DFT results

- Sr2TeSe2 (space group I4/mmm), at 2 GPa: HSE06 effective mass of electrons 0.31 m_e
- KMg2BO3F2 (space group R32, #155): PBEsol effective mass of electrons 0.59 m_e
- CaZn2O3 (space group P3m1, #156), at 3 GPa: PBEsol effective mass of electrons 0.23 m_e
- C6H3Cl3 (space group C2/c, #15), at 3 GPa: rVV10 effective mass of electrons 2.26 m_e